- orthorhombic LiTbO$_2$ (Pnma), (011)-oriented surface, top layer O, then Li: DFT (r2SCAN) specific surface energy 1.05 J/m²
- monoclinic Ga$_4$NbO$_8$ (C2/m), (010)-oriented surface, top layer Ga$_4$NbO$_8$, then Ga$_4$NbO$_8$: DFT (r2SCAN) specific surface energy 1.24 J/m²